Computed values

rev-vdW-DF2 run on Ru(dmpd)2 adsorbed on Ru(0001) precovered with 10.1 H per nm², 1.59 nm² cell, dmpd: 2,4-dimethylpentadienyl (remark: the search may have missed a lower arrangement of the layer) finished: adsorption-induced work function change = -1.22 eV